formula, space group, functional, remark, volume [A^3/atom]
orthorhombic Zr₂Ti₂Au, Cmmm, EAM (force field), doubtful: it relaxed to a cell whose proportions differ from the given one's by over 8%, 20